Calculated properties

Compound & Symmetry & Functional & Reflectivity at 450 nm [%] & Reflectivity at 550 nm [%] & Reflectivity at 633 nm [%] & Reflectivity at 650 nm [%] \\
\hline
La3SnN & P63/mmc & r²SCAN+rVV10 & 38 & 37 & 41 & 42 \\